First-principles data

r2SCAN gives niobium at the Σ5 (310)[001] symmetric tilt grain boundary in bcc molybdenum (solute replacing Mo at 1.2 Å from the GB plane, coverage of 1 atom per 0.78 nm²) (remark: this method missed its lab check) an energy change on moving the solute from a substitutional site in bulk Mo to the segregation site of 0.10 eV.